1. MoOCl3 + SiF2 → MoO(SiClF2)Cl2 (insertion, gas phase): ωB97X-D3(BJ) q(Mo) (Hirshfeld, product) 0.65 e, q(Si) (Hirshfeld, product) 0.35 e